DFT results

Crystal  Symmetry  System  Method  N(E) within ~0.4 eV of E_F [states/eV per atom]
Zn3Cu3Au2  Pmmm, orthorhombic  Ni_{Cu} defect (next to 4 Au, 4 Cu and 4 Zn), site fraction 1/12  PBEsol  0.310
PtIrTiMg  I-4m2, tetragonal  Co_{Pt} defect, site fraction 1/8  HSE06  0.223
Al2InTi3  P4/mmm, tetragonal  -  LDA  0.865
CuSr  C2/m, monoclinic  -  r2SCAN-L  0.605